Simulation summary

| crystal | symmetry | system | theory | remark | result |
|---|---|---|---|---|---|
| Hf4Mo | C2/m | - | HSE06 | - | calculated band-gap energy 0.00 eV |
| Co3Cu2Ni | C2/m | - | SevenNet-0 (machine-learned potential) | - | arithmetic mean of the Voigt and Reuss shear moduli 55.49 GPa; Young's modulus (Voigt–Reuss–Hill average) 151.1 GPa; VRH Poisson's ratio 0.361; speed of sound (longitudinal, polycrystalline) 5.360 km s⁻¹; polycrystalline transverse sound velocity 2.497 km s⁻¹; elastic Debye temperature θ$_D$ 373.3 K |
| V$_5$Ru$_4$Co | P4/mmm | -2.25% isotropic strain within the (001) plane | PBEsol | - | density of states within about 0.2 eV of the Fermi energy 1.428 states/eV per atom; spin polarization P close to the Fermi level 5.72 %; largest on-site spin moment 1.259 Bohr magnetons; E$_{strain}$ 11.13 meV/atom; avg. in-plane stress (+ = tension) -4.677 GPa |
| YAgSe2 | C2/m | - | r2SCAN | - | volume 26.2 Å³ per atom |
| MoTaTi4Zr2Ge4 | I4mm | - | PET-OMAD-S (machine-learned potential) | - | bulk modulus B$_0$ 146 GPa |
| AgAuNiSb | P3m1 | - | r2SCAN-L | - | calculated band-gap energy 0.00 eV |
| TiAu$_4$ | I4/m | ε_[110] = +1.5%, uniaxial | r2SCAN | - | density of states within about 0.2 eV of the Fermi energy 0.624 states/eV per atom; E$_{strain}$ 0.922 meV/atom; applied uniaxial stress (σ > 0 for tension) 1.181 GPa |
| Zn5HgSSe5 | R3 | - | PET-MAD-S 1.6 (machine-learned potential) | - | lowest zone-centre optic mode frequency (negative when imaginary) 38.52 1/cm |
| Hf$_3$NbCN$_3$ | Amm2 | - | PBEsol | doubtful: two programs disagree under PBEsol | VRH Poisson's ratio 0.240; speed of sound (longitudinal, polycrystalline) 6.464 km s⁻¹ |
| C$_{24}$H$_{16}$ | P2$_1$ | P = 8 GPa | HISS | - | CBM effective mass 1.02 m₀ |
| delafossite InAgO$_2$ | R-3m | +3.38% [1-100]/[11-20] shear strain | r2SCAN | - | E$_{strain}$ 2.895 meV/atom; shear stress component 1.790 GPa |
| MgFe$_2$Pd$_9$ | I4/mmm | ordered I4/mmm structure with 67% unlike-atom pairs | N12 | - | net magnetization 0.67 μB per atom |